First-principles data

Crystal & Symmetry & Case & Theory & Remark & Result \\
\hline
ZrSi2 & Cmcm & Ar trapped at a vacancy of Si, the lowest of the inequivalent Si sites, Ar next to 12 Si and 4 Zr & PBEsol on rescaled r²SCAN geometries & not checked against measurements; includes the vacancy's move to another kind of site & interstitial Ar–vacancy binding energy without zero-point correction (positive = attractive) 3.82 eV; Ar–vacancy binding energy (relative to interstitial Ar, positive for attraction, with r2SCAN ZPE correction) 3.83 eV \\
Ta & Im-3m & Ar trapped at a vacancy, Ar next to 9 Ta & DFT-r2SCAN & not checked against measurements & interstitial Ar–vacancy binding energy without zero-point correction (positive = attractive) 4.41 eV; vacancy trapping energy of interstitial argon with zero-point correction (positive when trapping is favorable) 4.43 eV \\
AuAl2 & Fm-3m & Ar at a vacancy trap on the Al sublattice, Ar next to 4 Au and 6 Al & RPBE on rescaled r²SCAN geometries & not checked against measurements & interstitial Ar–vacancy binding energy without zero-point correction (positive = attractive) 2.41 eV; Ar–vacancy binding energy (relative to interstitial Ar, positive for attraction, with r2SCAN ZPE correction) 2.42 eV \\
Ni2Si & Pnma & Ar at a vacancy trap on the Si sublattice, Ar next to 10 Ni and 2 Si & RPBE on rescaled r²SCAN geometries & not checked against measurements; the whole cell distorts with the interstitial, so it may depend much on the cell's size; the small cell strains the interstitial, raising its energy & interstitial Ar–vacancy binding energy without zero-point correction (positive = attractive) 4.39 eV; Ar–vacancy binding energy (relative to interstitial Ar, positive for attraction, with r2SCAN ZPE correction) 4.39 eV \\